Simulation summary

Within LAK on r2SCAN geometries, an O atom (bonded to 3 Ga at 1.80 to 1.91 Å) in amorphous Ga2O3 (defect-free, quenched sample 4) (remark: such values missed their lab check; a learned potential made the glass) is found to have a quadrupole coupling C_Q of ¹⁷O of 4.74 MHz.

Within DFT-r2SCAN, an O atom (of a hydroxyl; neighbours Ga at 1.94 Å (which has 5 O), Zn at 2.05 Å (5 O); H at 0.967 Å; 0.97 Å from the defect) at interstitial H (charge -1; as a hydroxyl; nearest metals Zn at 2.4 Å, Ga at 2.4 Å, Ga at 2.8 Å, Ga at 3.4 Å and Ga at 3.6 Å) in amorphous InGaZnO4 (cooled at 270 K/ps) (remark: not checked against measurements; a learned potential made the glass; metals trap two of the electrons, and in HSE06 such forms are almost never as stable as charge +1; includes a lasting rearrangement of the glass; without the cell's charged background, about 0.2 eV higher per unit of positive charge; with the core hole its sign may differ) is found to have an initial-state O 1s binding-energy shift (relative to its element's mean in the defect-free film) of 0.11 eV and an initial-state O 1s binding-energy shift (relative to the same atom without the defect) of 0.77 eV.

the Co(CH₂CHCH₂) + O → Co(CH₂CHCH) + OH reaction with all species adsorbed on Co(0001) was studied in harmonic transition-state theory on optB88-vdW//rev-vdW-DF2 (remark: the same calculation in rev-vdW-DF2 missed its lab check on barriers), where its log10 of the forward rate constant in s⁻¹ (200 °C, per site at unit coverages) equals 1.3, its log10 of the forward rate constant in s⁻¹ (300 °C, per site at unit coverages) equals 3.4, its log10 of the forward rate constant in s⁻¹ (400 °C, per site at unit coverages) equals 4.9 and its log10 of the backward rate constant in s⁻¹ (300 °C, per site at unit coverages) equals 5.7.

Within DFT-HSE06, S on Si's site in zinc-blende SiGe (F-43m) (an ordered alloy, in its lowest form at each charge) (remark: not checked against measurements) is found to have a relaxation volume (charge +1, Fermi level at the valence band top) of 4.2 Å³, a relaxation volume (charge +1, Fermi level at the conduction band bottom) of 1.4 Å³, a slope of the formation energy with tensile biaxial strain in the (001) plane (charge +1, Fermi level at the valence band top) of -29 meV/% and a slope of the formation energy with tensile strain under uniaxial stress along [110] (charge +1, Fermi level at the valence band top) of -14 meV/%.

Within r2SCAN+rVV10, restructured clean m-HfO₂(001) after substituting 2 Cl for each of 2.8 O atoms per nm² (surface unit cell of 1.05 nm²) (remark: a rebuilt layer, which a real surface needn't reach) is found to have a mean Bader charge before the modification (surface Hf bonded to 2 Cl of the added atoms) of 2.65 e, a mean Bader charge after the modification (surface Hf bonded to 2 Cl of the added atoms) of 2.62 e, a mean length of the intact back bonds to O before the modification (surface Hf bonded to 2 Cl of the added atoms) of 2.113 Å and a mean length of the intact back bonds to O after the modification (surface Hf bonded to 2 Cl of the added atoms) of 2.122 Å.

Within DD-r2SCAN, Al_Si in α-quartz silicon(IV) oxide (P3₂21) (lowest formation energy configuration for each q) (remark: not checked against measurements) is found to have a transition level above valence band (0/-1) of 3.06 eV, a pressure coefficient of the transition level's height above the valence band (0/-1) of 4 meV/GPa and a pressure coefficient of the transition level's depth below the conduction band (0/-1) of 125 meV/GPa.

Within DFT-r2SCAN, substitutional C on the As site at the Ga-core 30° Shockley partial in gallium monoarsenide (F4̄3m) (Burgers vector 1/6⟨112⟩, line along ⟨110⟩, glide plane (111), core structure: glide set, with its core atoms paired along the line, one defect per 16.0 Å of line) (remark: not checked against measurements; includes the potential of a charged line, which depends on the cell) is found to have a transition level above the bulk valence band (+1/-1, at the core) of 0.51 eV.

an extra Ir atom in hydrogenated amorphous silicon nitride (SiN:H) with 20% H (mean over cells' lowest sites) was studied in HSE06 on r2SCAN geometries (remark: not checked against measurements; the glass is a bond-switching model), where its transition level above valence band (+3/+1) equals 0.54 eV and its transition level above valence band (+1/-1) equals 2.33 eV.

Within rev-vdW-DF2, Pt substituting for one Ru atom at a depth of 1.3 Å in Al-terminated RuAl(100) is found to have a height of Pt above the clean surface's top atoms of -1.29 Å, a displacement of Pt from the lattice site of 0.04 Å, a distance from Pt to the nearest Al of 2.56 Å, a distance from Pt to the nearest Ru of 2.95 Å, a Bader charge of Pt of -2.36 e and a largest displacement of a host atom of 0.08 Å.

the aqueous cleavage of the Ge-Sn bond of GeF3-SnH3 (a cluster model of GeSn) by HF2⁻ (3 further explicit waters, etchant at 1 mol/L, associative path) was studied in ωB97M-V/SMD//B3LYP-D4 (remark: this method missed its lab check; B3LYP-D4 and ωB97M-V disagree, so the saddle may be misplaced), where its Gibbs energy barrier at 25 °C (largest rise from the reactants or any minimum reached first) equals 115.2 kJ/mol, its log10 of the Eyring rate per bond in s⁻¹ (25 °C, 1 mol/L of etchant) equals -7.4 and its log10 of the second-order Eyring rate constant per bond in L mol⁻¹ s⁻¹ (25 °C, dilute limit) equals -7.4.

Within r2SCAN on r2SCAN+rVV10 geometries, an Al atom (bonded to 2 C and Cl, and to F of the surface) of intact adsorbed AlMe2Cl on Al₂O₃ (amorphous, 7.2 surface F per nm²) (θ = 0.90 nm⁻²) (remark: one small patch, and a learned potential made the glass; the surface is metastable, as it has a lower form; a bond of the surface opens) is found to have a Bader charge of Al (ground state) of 2.33 e, a Bader charge of Al (with the core hole, counting its charge) of 2.44 e and an adsorbate's gain of Bader electrons with the core hole (which overstates the charge transfer) of 0.12.

Within DFT-PBEsol, Cr solute substituting for Rh at the 60° dislocation with Burgers vector 1/2⟨110⟩ in elemental rhodium (Fm3̄m) (b = 1/2⟨110⟩, line direction ⟨110⟩, slip plane (111), defect spacing of 8.0 Å along the line) is found to have a distance from Cr to its nearest atom (at the core) of 2.53 Å, a Löwdin charge of Cr (at the core) of 0.37 e, a distance of its best site from the core's centre of 3.8 Å and an excess Voronoi volume of its best site in the clean core of -3.1 %.